Calculated properties

formula; space group; functional; remark; result
KPdF5; C2/c; DFT-HSE06; -; calculated bandgap 2.73 eV
ordered Hf₀.₀₆₂₅Zr₀.₈₇₅Ti₀.₀₆₂₅; Amm2, #38; DFT-r2SCAN; -; volume 23.0 A^3/atom
ZrPt₇Si₂; I4/mmm, #139; DFT-r2SCAN; -; "Fermi-level DOS including spin-orbit effects 0.23 per eV per atom; E_coh (SOC) 5.99 eV atom⁻¹"
La8Co3Pt; P1; DFT-r2SCAN; -; "La–Co nearest-neighbor distance 2.30 Å; Co–Pt nearest-neighbor distance 2.69 Å; La–Pt nearest-neighbor distance 2.81 Å"
Sc₆NiBi₂; P-62m, #189; DFT-r2SCAN; -; "Sc 3d partial density of states at the Fermi level per eV per Sc atom 0.81; Ni 3d partial density of states at the Fermi level per eV per Ni atom 0.26; Bi 6s partial density of states at the Fermi level per eV per Bi atom 0.008; Bi 6p partial density of states at the Fermi level per eV per Bi atom 0.054"
Ca(SCN)₂·2H₂O; Pnma, #62; r2SCAN+rVV10; -; "band-gap shift per unit pressure -81.9 meV/GPa; calculated slope of Eg versus the natural logarithm of volume 2.21 eV; calculated dE_g^dir/d ln V 2.21 eV; hydrostatic bulk modulus 27.0 GPa"
CdCm6Si2S14; P3; DFT-r2SCAN; -; "3p orbital population per S atom (occupied states) 4.7; normalized first moment of the occupied S 3p projected density of states about the VBM -2.22 eV"
C₆H₇N₃O; C2/c, #15; r2SCAN+rVV10 shifted to the HSE06 gap; -; "refractive index n (λ → ∞) 1.83; high-frequency dielectric constant 3.37; refractive index at 589 nm 1.90; zero-frequency electronic birefringence Δn(0) 0.266; 589 nm birefringence 0.320; Abbe number (νd) 15"
Pd₅AuZn₄; P4/mmm, #123; DFT-r2SCAN; -; "ε″ (interband, 0.5 eV) 40; ε″ (interband, 0.75 eV) 17; ε″ (interband, 1 eV) 18; ε″ (interband, 1.25 eV) 22; ε″ (interband, 1.5 eV) 15; ε″ (interband, 2 eV) 12"
Pb₂Nb₂O₃(SeO₃)₄; C2/c, #15; DFT-r2SCAN; -; "average Pb Bader charge 1.52 e; average Nb Bader charge 2.89 e; average Se Bader charge 2.10 e; average O Bader charge -1.15 e"
Ti₈CN₄; R-3m, #166; DFT-r2SCAN; -; "elastic stiffness constant C11 401 GPa; elastic stiffness constant C12 116 GPa; elastic stiffness constant C13 113 GPa; elastic stiffness constant C33 368 GPa; elastic stiffness constant C44 77.2 GPa; elastic stiffness constant C14 10.3 GPa"
NaLaSn₂Se₄; P2/m, #10; r2SCAN+rVV10; -; "hole effective mass at 9° from the c axis 0.34 mₑ; mh at 9° to the (100) plane normal 0.64 mₑ; m*h,b 1.6 mₑ"
Y₄AsTe₃; I4/mmm, #139; r2SCAN+rVV10; metallic, and in good metals electrons carry most of the heat; "Pugh's ratio B/G 1.98; longitudinal acoustic velocity 4.39 km s⁻¹; transverse elastic wave velocity vt 2.41 km s⁻¹; mean acoustic wave velocity 2.69 km s⁻¹; Debye temperature 264 K; minimum lattice contribution to the thermal conductivity 0.56 W/(m·K)"
ordered Zr₂Ga₂.₅Al₀.₅; P4/m, #83; DFT-r2SCAN; -; volume 18.4 A^3/atom
SrInF₅; C2/c, #15; DFT-r2SCAN; -; "average Sr Bader charge 1.75 e; average In Bader charge 2.21 e; average F Bader charge -0.79 e"
Li₂UCl₆; P-31m, #162; r2SCAN+U; -; "Li–Cl nearest-neighbor distance 2.58 Å; U–Cl nearest-neighbor distance 2.65 Å"